Computed values

Within DFT-PBEsol, monoclinic Sn2GeSiO8 (space group C2) ((001) in-plane biaxial strain of -0.5%) is found to have a cell parameter a of 7.005 Å, a lattice constant b of 6.993 Å, a c of 7.684 Å, a mass density of 4.113 g/cm3, an average distance from each atom to its closest neighbor of 1.742 Å and a d_min(Si–first shell) of 1.639 Å.
gamma-Li3PO4 was studied in DFT (r2SCAN), where its calculated lowest direct band-gap energy E_dir equals 6.611 eV. Experimentally, it has a band gap of 8.0 eV (γ, single crystal).